First-principles data

At the LAK with a full core hole on r2SCAN geometries level, an O atom (neighbours Zn at 2.07 Å (which has 4 O), In at 2.12 Å (6 O), In at 2.15 Å (6 O), In at 2.17 Å (5 O)) in a-InGaZnO$_4$ (cooling rate 270 K/ps) (non-defective cell, melt-quench realization 5, spectrum broadened by 1 eV, photon energies calibrated using the experimental ZnO peak) (remark: not checked against measurements; a learned potential made the glass) shows a cross section at the 1st of 3 maxima in the O K-edge NEXAFS spectrum of 1.01 Mb, a X-ray absorption cross-section σ at the 2nd of 3 O K-edge peaks of 0.62 Mb and an O K-edge XAS peak height (absolute cross section, 3rd of 3 peaks) of 0.74 Mb.